{"formula": "zirconium tantalum carbide (ZrTa3C4)", "sg": "Cmmm", "xc": "r2SCAN meta-GGA", "unit cell dimension a [Å]": 6.390, "unit cell dimension b [Å]": 9.039, "c [Å]": 3.191, "density [g/cm³]": 12.29, "mean nearest-neighbour distance [Å]": 2.239}
{"formula": "ordered SbSeBr0.75Cl0.25", "sg": "Cm", "xc": "r2SCAN+D3(BJ)", "unit cell dimension a [Å]": 26.39, "unit cell dimension b [Å]": 4.009, "c [Å]": 6.939, "density [g/cm³]": 5.053, "mean nearest-neighbour distance [Å]": 2.834, "angle between the a and c axes of the conventional cell [deg]": 105.2}
{"formula": "ordered Mg0.2Hg0.8S0.2Te0.8", "sg": "I-4m2", "case": "at 1.5 GPa", "xc": "r2SCAN meta-GGA", "unit cell dimension a [Å]": 4.524, "c [Å]": 31.31, "density [g/cm³]": 7.096, "mean nearest-neighbour distance [Å]": 2.727, "minimum first-shell coordination distance d_min of Hg [Å]": 2.605, "longest Hg–neighbour distance in the first coordination sphere [Å]": 2.813}
{"formula": "lanthanum indium silicide (LaInSi2)", "sg": "P-3m1", "xc": "r2SCAN meta-GGA", "unit cell dimension a [Å]": 4.317, "c [Å]": 11.78, "density [g/cm³]": 5.412, "mean nearest-neighbour distance [Å]": 2.728, "minimum first-shell coordination distance d_min of Si [Å]": 2.497, "longest Si–neighbour distance in the first coordination sphere [Å]": 3.188}
{"formula": "ordered ZnSiP0.5As1.5", "sg": "C2", "case": "+1% biaxial strain in the (001) plane", "xc": "r2SCAN meta-GGA", "unit cell dimension a [Å]": 12.23, "unit cell dimension b [Å]": 5.613, "c [Å]": 5.507, "density [g/cm³]": 4.363, "mean nearest-neighbour distance [Å]": 2.339, "minimum first-shell coordination distance d_min of P [Å]": 2.284}
{"formula": "Mg6Hf2ZrIn3", "sg": "C2/m", "case": "at 2 GPa", "xc": "r2SCAN meta-GGA", "unit cell dimension a [Å]": 10.79, "unit cell dimension b [Å]": 6.078, "c [Å]": 7.537, "density [g/cm³]": 6.306, "mean nearest-neighbour distance [Å]": 3.037, "minimum first-shell coordination distance d_min of Hf [Å]": 3.034}
{"formula": "ScRhS", "sg": "F-43m", "xc": "r2SCAN meta-GGA", "unit cell dimension a [Å]": 5.897, "density [g/cm³]": 5.829, "mean nearest-neighbour distance [Å]": 2.553, "mean separation ⟨d⟩ between sulfur and its 4 closest neighbors [Å]": 2.553}
{"formula": "HfTiS4", "sg": "Pmn21", "xc": "r2SCAN meta-GGA", "unit cell dimension a [Å]": 4.929, "unit cell dimension b [Å]": 5.006, "c [Å]": 10.77, "density [g/cm³]": 4.433, "mean nearest-neighbour distance [Å]": 2.362}
{"formula": "SrTiP2O8", "sg": "C2/m", "measured": "SrTiP2O8 (C2/c): density = 3.492 g/cm³ (single crystal, 298 K, X-ray density, single-crystal X-ray diffraction)", "xc": "r2SCAN meta-GGA", "unit cell dimension a [Å]": 8.116, "unit cell dimension b [Å]": 5.209, "c [Å]": 7.361, "density [g/cm³]": 3.480, "mean nearest-neighbour distance [Å]": 1.650, "angle between the a and c axes of the conventional cell [deg]": 93.49}
{"formula": "Ti-Ir-Zn-Al compound TiIrZnAl", "sg": "F-43m", "xc": "r2SCAN meta-GGA", "unit cell dimension a [Å]": 6.118, "density [g/cm³]": 9.644, "mean nearest-neighbour distance [Å]": 2.649}
{"formula": "Cd-Co compound Cd4Co", "sg": "I4/m", "case": "+2.25% biaxial strain in the (001) plane", "xc": "DFT (PBEsol)", "unit cell dimension a [Å]": 7.922, "c [Å]": 2.953, "density [g/cm³]": 9.114, "mean nearest-neighbour distance [Å]": 2.647, "minimum first-shell coordination distance d_min of Cd [Å]": 2.647, "longest Cd–neighbour distance in the first coordination sphere [Å]": 2.647}
{"formula": "vanadium silicide (VSi2)", "sg": "Fddd", "measured": "VSi2 (hexagonal, P6222): density = 4.7 g/cm³", "xc": "r2SCAN meta-GGA", "unit cell dimension a [Å]": 4.507, "unit cell dimension b [Å]": 7.959, "c [Å]": 8.365, "density [g/cm³]": 4.742, "mean nearest-neighbour distance [Å]": 2.454, "minimum first-shell coordination distance d_min of V [Å]": 2.480}